Calculated properties

## fourth transition state in the aqueous cleavage of the Si-N bond of Si(NH2)(OH)2-NH2 (a cluster model of silicon nitride) by water (helped by H3PO4), 3 further explicit waters, etchant at 1 mol/L, associative path; at this point: Si-N breaks
B3LYP-D4/C-PCM results
Si-N bond distance (bond to the leaving group): 2.816 angstrom
magnitude of the imaginary wavenumber: 141 cm^-1

## the transition state of the gas-phase reaction Si(CH3)2(N(CH3)2)2 + SiF(OSiH3)3 → SiF(CH3)2(N(CH3)2) + Si(OSiH3)3(N(CH3)2), singlet path; second reactant: a molecular model of a fluoride; surface modeled: silica
ωB97X-D3(BJ) results
breaking silicon–nitrogen bond distance: 2.31 angstrom
MBO of the breaking Si–N bond: 0.35
breaking silicon–fluorine bond distance: 2.47 angstrom
MBO of the breaking Si–F bond: 0.09
Si···F separation in the nascent bond: 1.72 angstrom
Mayer bond order (MBO) of the Si–F bond being formed: 0.77

## 3rd TS for Si-N cleavage with OH⁻(aq) as the etching species and the Si(NH2)3-N(CH3)2 cluster standing in for SiCN, 3 further explicit waters, etchant at 1 mol/L, associative path; at this point: Si-N breaks
B3LYP-D4/C-PCM results
Si-N bond distance (bond to the leaving group): 2.525 angstrom
magnitude of the imaginary wavenumber: 93 cm^-1

## third transition state in the aqueous cleavage of the Si-N bond of Si(NH2)3-NHSi(CH3)3 (a cluster model of SiCN) by water (helped by H3PO4), 3 further explicit waters, etchant at 1 mol/L, associative path; at this point: H transfer
B3LYP-D4/C-PCM results
Si-N bond distance (bond to the leaving group): 1.716 angstrom
magnitude of the imaginary wavenumber: 787 cm^-1

## the intermediate in the aqueous cleavage of the Si-N bond of Si(NH2)3-N(CH3)2 (a cluster model of SiCN) by HF, 3 further explicit waters, etchant at 1 mol/L, associative path; at this point: adduct
B3LYP-D4/C-PCM results
Si-N bond distance (bond to the leaving group): 2.098 angstrom
length of the new Si-F bond: 1.715 angstrom
angle between the newly bound group and the leaving group at the reaction center: 179 degrees

## fifth transition state in the aqueous cleavage of the Si-N bond of Si(NH2)2-NH in the ring Si(NH2)2NH(SiH2NH)2 (a cluster model of silicon nitride) by HF with H3O⁺, 3 further explicit waters, etchant at 1 mol/L, its parts already together, associative path; at this point: Si-N breaks
B3LYP-D4/C-PCM results
Si-N bond distance (bond to the leaving group): 2.673 angstrom
magnitude of the imaginary wavenumber: 104 cm^-1

## product complex of the gas-phase ligand exchange Ti(N(CH3)2)4 + Si2H6 → TiH(N(CH3)2)3 + CH3N(CH3)SiH2SiH3, multiplicity = 1
ωB97X-D3(BJ) results
r(Si–N) for the bond made in the reaction: 1.82 angstrom
Si–N Mayer BO (bond made in the reaction): 0.83

## the second transition state in the aqueous cleavage of the Si-N bond of Si(NH2)3-NHSiF3 (a cluster model of silicon nitride) by HF, 3 further explicit waters, etchant at 1 mol/L, associative path; at this point: 2 H transfers
B3LYP-D4/C-PCM results
Si-N bond distance (bond to the leaving group): 1.745 angstrom
magnitude of the imaginary wavenumber: 827 cm^-1

## the intermediate in the aqueous cleavage of the Si-N bond of Si(OH)3-NH2 (a cluster model of silicon nitride) by H3PO4, 4 further explicit waters, etchant at 1 mol/L, associative path; at this point: adduct
B3LYP-D4/C-PCM results
Si-N bond distance (bond to the leaving group): 1.950 angstrom

## gas-phase reaction Si(CH3)3(NHSi(CH3)3) + SiF(OH)(OSiH3)2 → Si(CH3)3(OSiF(OSiH3)2) + Si(CH3)3(NH2), second reactant: a molecular model of a silanol beside a fluoride; surface modeled: silica
ωB97X-D3(BJ) results
first reactant's reacting Si–N bond length: 1.73 angstrom
Si–N Mayer bond order in the first reactant (reacting bond): 1.08
net atomic charge on the first reactant's reaction-site Si from Hirshfeld population analysis: 0.42 e
reacting H-O bond distance in reactant 2: 0.96 angstrom
Mayer bond order of the reacting H-O bond in the second reactant: 0.93

## the second intermediate in the aqueous cleavage of the Si-N bond of Si(NH2)(OH)2-NH2 (a cluster model of silicon nitride) by F⁻, 3 further explicit waters, etchant at 1 mol/L, associative path; at this point: adduct
B3LYP-D4/C-PCM results
Si-N bond distance (bond to the leaving group): 2.000 angstrom
length of the new Si-F bond: 1.734 angstrom
angle between the newly bound group and the leaving group at the reaction center: 176 degrees

## second intermediate species in Si–N bond rupture through attack of HF2⁻ on Si(NH2)2(OH)-NHSiH3 (a molecular model of silicon nitride) in aqueous medium, 3 further explicit waters, etchant at 1 mol/L, associative path; at this point: adduct
B3LYP-D4/C-PCM results
Si-N bond distance (bond to the leaving group): 1.862 angstrom
length of the new Si-F bond: 1.716 angstrom
angle between the newly bound group and the leaving group at the reaction center: 90 degrees

## the fourth transition state in the aqueous cleavage of the Si-N bond of Si(NH2)2F-NHSiH3 (a cluster model of silicon nitride) by HF2⁻, 2 further explicit waters, etchant at 1 mol/L, associative path; at this point: H transfer
B3LYP-D4/C-PCM results
Si-N bond distance (bond to the leaving group): 1.916 angstrom
magnitude of the imaginary wavenumber: 907 cm^-1

## fourth intermediate in the aqueous cleavage of the Si-N bond of Si(NH2)F2-NHSiH3 (a cluster model of silicon nitride) by acid hydrolysis with H3O⁺, 3 further explicit waters, etchant at 1 mol/L, associative path; at this point: adduct
B3LYP-D4/C-PCM results
Si-N bond distance (bond to the leaving group): 1.947 angstrom

## the third intermediate in the aqueous cleavage of the Si-N bond of SiF3-NHSiH3 (a cluster model of silicon nitride) by H3PO4 with H3O⁺, 3 further explicit waters, etchant at 1 mol/L, its parts already together, associative path; at this point: adduct
B3LYP-D4/C-PCM results
Si-N bond distance (bond to the leaving group): 1.935 angstrom

## third TS of HF2⁻-induced Si–N bond scission in aqueous Si(NH2)3-NHSiH3 (a molecular model of silicon nitride), 3 further explicit waters, etchant at 1 mol/L, associative path; at this point: H transfer
B3LYP-D4/C-PCM results
Si-N bond distance (bond to the leaving group): 2.019 angstrom
magnitude of the imaginary wavenumber: 461 cm^-1

## the gas-phase reaction Si(CH3)2(N(CH3)2)2 + cyclo[CH2SiH2CH2SiH2] → Si(CH3)2(N(CH3)2)(CH2SiH2CH2SiH2N(CH3)2), second reactant: a molecular model of a carbosilane ring of two Si; surface modeled: a low-k organosilicate
ωB97X-D3(BJ) results
Si–N distance in the product (broken bond): 4.78 angstrom
Si–N Mayer bond order in the product (broken bond): 0.00
newly formed Si–C bond distance in the product: 1.87 angstrom
Si-C Mayer BO (bond formed, product): 1.06
newly formed Si–N bond distance in the product: 1.73 angstrom
Si-N Mayer BO (bond formed, product): 1.05

## second transition state in the aqueous cleavage of the Si-N bond of Si(OH)3-NH2 (a cluster model of silicon nitride) by water (helped by F⁻), 3 further explicit waters, etchant at 1 mol/L, associative path; at this point: Si-N breaks and H transfer
B3LYP-D4/C-PCM results
Si-N bond distance (bond to the leaving group): 2.429 angstrom
magnitude of the imaginary wavenumber: 194 cm^-1

## transition state of the first step in aqueous-phase Si-N cleavage of the SiCN model compound Si(NH2)3-NHCH3 by H2O, 3 further explicit waters, in pure water, associative path; at this point: Si-O forms
B3LYP-D4/C-PCM results
Si-N bond distance (bond to the leaving group): 1.874 angstrom
magnitude of the imaginary wavenumber: 121 cm^-1
interatomic distance r(Si-O) for the developing bond: 2.563 angstrom
∠(forming bond, bond to LG): 72 degrees

## the first intermediate in the aqueous cleavage of the Si-N bond of SiF3-NHSiH3 (a cluster model of silicon nitride) by NH3, 3 further explicit waters, etchant at 1 mol/L, associative path; at this point: adduct
B3LYP-D4/C-PCM results
Si-N bond distance (bond to the leaving group): 1.740 angstrom
length of the new Si-O bond: 1.682 angstrom
angle between the newly bound group and the leaving group at the reaction center: 124 degrees

## the first intermediate in the aqueous cleavage of the Si-N bond of Si(NHSiH3)2F-NHSiH3 (a cluster model of silicon nitride) by water (helped by NH4⁺), 3 further explicit waters, etchant at 1 mol/L, associative path; at this point: adduct
B3LYP-D4/C-PCM results
Si-N bond distance (bond to the leaving group): 1.761 angstrom
length of the new Si-O bond: 1.925 angstrom
angle between the newly bound group and the leaving group at the reaction center: 90 degrees

## first intermediate formed when aqueous H3PO4 cleaves the Si-N bond of the silicon nitride model cluster Si(NHSiH3)2(OH)-NHSiH3, 3 further explicit waters, etchant at 1 mol/L, associative path; at this point: adduct
B3LYP-D4/C-PCM results
Si-N bond distance (bond to the leaving group): 1.755 angstrom

## second transition state in the aqueous cleavage of the Si-N bond of SiF3-N(SiH3)2 (a cluster model of silicon nitride) by HF with H3O⁺, 3 further explicit waters, etchant at 1 mol/L, its parts already together, associative path; at this point: H transfer
B3LYP-D4/C-PCM results
Si-N bond distance (bond to the leaving group): 1.801 angstrom
magnitude of the imaginary wavenumber: 1033 cm^-1

## the third transition state in the aqueous cleavage of the Si-N bond of Si(SiH3)(NH2)2-NHSiH3 (a cluster model of silicon-rich nitride) by water, 3 further explicit waters, in pure water, associative path; at this point: H transfer
B3LYP-D4/C-PCM results
Si-N bond distance (bond to the leaving group): 2.061 angstrom
magnitude of the imaginary wavenumber: 792 cm^-1